{"formula": "amorphous In-Ga-O with In:Ga = 2:1", "case": "In atom (bonded to 6 O; 3.91 Å from the defect) at an O vacancy holding two H (charge 0; as two H on metals; the missing O was bonded to 2 In and 1 Ga; nearest metals Ga at 1.9 Å, In at 2.0 Å, In at 2.1 Å, In at 3.4 Å and In at 3.8 Å)", "xc": "LAK on r2SCAN geometries", "remark": "such values missed their lab check, which had only other elements; a learned potential made the glass; the structure isn't a minimum in HSE06; includes a lasting rearrangement of the glass", "quadrupole coupling C_Q of ¹¹⁵In [MHz]": 201}
{"formula": "amorphous In-Zn-O with In:Zn = 5:1", "case": "In atom (bonded to 5 O; 3.04 Å from the defect) at interstitial H (charge +1; as a hydroxyl; nearest metals In at 2.6 Å, In at 2.7 Å, In at 2.8 Å, In at 2.9 Å and In at 3.0 Å)", "xc": "LAK on r2SCAN geometries", "remark": "such values missed their lab check, which had only other elements; a learned potential made the glass", "quadrupole coupling C_Q of ¹¹⁵In [MHz]": 168}
{"formula": "amorphous oxide with a metal composition of In:Ga:Zn = 3:1:1", "case": "In atom (bonded to 6 O; to 5 O without the defect; 2.70 Å from the defect) at interstitial H (charge -1; as a hydroxyl; nearest metals Zn at 2.5 Å, Ga at 2.7 Å, In at 2.7 Å, Zn at 2.7 Å and In at 2.9 Å)", "xc": "LAK on r2SCAN geometries", "remark": "such values missed their lab check, which had only other elements; a learned potential made the glass; it may ionize in a larger cell; metals trap two of the electrons, and in HSE06 such forms are almost never as stable as charge +1", "quadrupole coupling C_Q of ¹¹⁵In [MHz]": 123}
{"formula": "amorphous oxide with a metal composition of In:Ga:Zn = 5:1:3", "case": "In atom (neighbours O at 2.04, 2.07, 2.08, 2.29 and 2.35 Å; nearest metal Zn at 3.09 Å; 2.56 Å from the defect) at an O vacancy (charge +2; the missing O was bonded to 2 In and 2 Zn; nearest metals In at 2.1 Å, Zn at 2.4 Å, In at 2.6 Å, Zn at 2.8 Å and Zn at 2.8 Å)", "xc": "LAK on r2SCAN geometries", "remark": "such values missed their lab check, which had only other elements; a learned potential made the glass; includes a lasting rearrangement of the glass", "quadrupole coupling C_Q of ¹¹⁵In [MHz]": 257, "field-gradient asymmetry η": 0.56}
{"formula": "amorphous In-Zn oxide (In:Zn = 2:1)", "case": "In atom (bonded to 6 O at 2.08 to 2.29 Å), defect-free, quenched sample 3", "xc": "r2SCAN with semicore states", "remark": "such values missed their lab check, which had only other elements; a learned potential made the glass", "quadrupole coupling C_Q of ¹¹⁵In [MHz]": -173}
{"formula": "amorphous In-Ga-Zn oxide (In:Ga:Zn = 10:1:1)", "case": "In atom (bonded to 5 O; 3.78 Å from the defect) at an O vacancy holding one H (charge +1; as H on metal; the missing O was bonded to 1 In, 1 Ga and 1 Zn; nearest metals Ga at 1.8 Å, Zn at 2.0 Å, In at 2.2 Å, In at 3.3 Å and In at 3.7 Å)", "xc": "LAK on r2SCAN geometries", "remark": "such values missed their lab check, which had only other elements; a learned potential made the glass; the structure isn't a minimum in HSE06", "quadrupole coupling C_Q of ¹¹⁵In [MHz]": -186}
{"formula": "amorphous In-Ga-Zn oxide (In:Ga:Zn = 3:2:1)", "case": "In atom (bonded to 5 O and 1 H; to 5 O without the defect; 2.01 Å from the defect) at an O vacancy holding one H (charge +1; as H on metal; the missing O was bonded to 2 In, 1 Ga and 1 Zn; nearest metals In at 2.0 Å, In at 2.1 Å, Ga at 2.7 Å, Zn at 2.9 Å and Zn at 3.0 Å)", "xc": "LAK on r2SCAN geometries", "remark": "such values missed their lab check, which had only other elements; a learned potential made the glass", "quadrupole coupling C_Q of ¹¹⁵In [MHz]": -147}